Simulation summary

- M-YTaO4 (C2/c), (010) surface, 11.1 Å film: BLYP ionization energy 6.74 eV
- GaAs, (110) film, about 8 Å thick: HSE06@PBE ionization energy 5.34 eV